HgCu₂SiTe₄ [I4̄, tetragonal], (1 1 0) facet / r²SCAN (remark: may be polar) / surface energy γ 0.36 J/m^2
GaSc₄Ge₃O₄ [P3m1, trigonal], (011̄2) facet / r²SCAN / surface energy γ 0.79 J/m^2
Sc₃C₄ [P2/c, monoclinic], (0 1 0) facet / r²SCAN / surface energy γ 1.45 J/m^2
Zn₄MgBa [P6/mmm, hexagonal], (101̄3) facet / r²SCAN / surface energy γ 0.84 J/m^2